HSE06, with r2SCAN's spin-orbit correction predicts that orthorhombic ZnAl<sub>2</sub>GeN<sub>4</sub> in Pmn2<sub>1</sub> (wavelength: 193, thickness: 2000, diameter: 80, bias: 5, gap: HSE06, bands: semilocal) has a calculated bandgap of the photodiode absorber of 4.42 eV.